Simulation summary

RuH(PF3)4 adsorbed on Al/Ru-terminated RuAl(110) by r2SCAN+rVV10//rev-vdW-DF2 (remark: the same calculation in rev-vdW-DF2 missed its lab check; the slab's lower magnetic state isn't used) => E_form using solid Ru and HF, PH3 and H2 gases as references -12.01 eV
the gas-phase dissociation CuCl(PF3) → Cu(PF3) + Cl by CCSD(T)//ωB97X-D3(BJ) (remark: not checked against measurements) => bond cleavage energy at 0 K 5.12 eV
V_As near the Al2O3/GaAs(001) interface (Ga-terminated GaAs), 1.7 Å into the GaAs from interface 1, the upper cation-terminated (001) face of GaAs against Al2O3, at a site bonded to 4 Ga, Fermi level at the VBM of GaAs, against grey As by HSE06 (remark: one site in one model; the defect moves or rebonds away from this site; not checked against measurements) => ΔH_f (q = -2) 5.52 eV, ΔH_f (q = -3) 6.12 eV
wurtzite OZn, Hg atom occupying a Zn lattice site (Hg_Zn), minimum-energy configuration at every charge state by DD-r2SCAN (remark: not checked against measurements) => algebraically smallest eigenvalue of P_ij, the elastic dipole tensor, in the 0 charge state (positive if the crystal expands) 8.9 eV, median of the three elastic dipole tensor eigenvalues for the defect with charge 0 (positive when the crystal tends to expand) 8.9 eV, P_1 in the 0 charge state (elastic dipole principal values ordered P_1 ≥ P_2 ≥ P_3, positive for dilatation of the crystal) 9.0 eV
Sn interstitial in a-LaAlO3, +2 charge state, Fermi level at the middle of the gap, averaged over supercells using the most stable site in each by PBEsol on r2SCAN geometries (remark: not checked against measurements; a learned potential made the glass) => insertion energy relative to bulk Sn 0.67 eV, solution energy referenced to the isolated Sn atom -2.89 eV
glassy Ta3N5, reaction Ta-N + NH3 → Ta-NH2 + H-N of one molecule with one Ta-N bond, single site chosen for a low-energy TS and product: bond length 2.2 Å, Ta under attack bound to 6 N, departing N bound to 3 Ta with angles of 94° and 172° to that bond by PBE0-D3(BJ) on r2SCAN+rVV10 geometries (remark: barely checked against measurements; a learned potential made the glass; other bonds change too; probably about 0.2 eV too low, to judge by coupled cluster on molecules; the search is unsure in glasses with a metal; next to no barrier is left with zero-point energy; the attacked bond doesn't fully break) => activation energy relative to the molecule's lowest-energy state next to the bond 0.06 eV
*Ru(PF3)5 → *Ru(PF3)4 + *PF3 on Ru(0001) (PF3 precoverage 1.9 nm⁻²), A = 1.59 nm² by harmonic transition-state theory on r2SCAN+rVV10//rev-vdW-DF2 (remark: the same calculation in rev-vdW-DF2 missed its lab check on clean surfaces' barriers; the saddle is mainly another motion than the bond's breaking; may be too fast, as any rise to the separated fragments isn't counted; further bonds break past the saddle) => decadic logarithm of the forward rate coefficient in s⁻¹ at 200 °C 10.7, decadic logarithm of the forward rate coefficient in s⁻¹ at 300 °C 10.7, decadic logarithm of the forward rate coefficient in s⁻¹ at 400 °C 10.8
diamond cubic Si, Al-vacancy complex (V_Si–Al_Si), minimum-energy configuration at every charge state by r²SCAN (remark: the spin is unsure) => relaxation volume (charge state -1, electron reservoir at the VBM) -20.7 Å3, relaxation volume in charge state -1 with the Fermi level at the conduction band minimum -17.8 Å3, linear strain dependence of the formation energy under in-plane biaxial tension on (001), defect charge -1, Fermi level pinned at the valence band edge 158 meV/%, minimum ∂E_form/∂ε over orientations, uniaxial tension along [110] with lateral relaxation, charge state -1, Fermi level at E_v 13 meV/%, max. dE_f/dε over orientations (uniaxial stress ∥ [110], tensile ε > 0, q = -1, E_F = E_VBM) 135 meV/%